Formula, Space group, System, Method, Mean atomic volume [Å^3/atom]
B2NP, "P-4m2, tetragonal", under an applied pressure of 2 GPa, LDA, 8
Rb2PdH6, Fm-3m, +1.6% uniaxial strain along [110], LDA, 16
La4AuAl, P4/mmm, -, BEEF-vdW, 31
Ba2CaSiO5, "P-42m, tetragonal", -, LDA, 16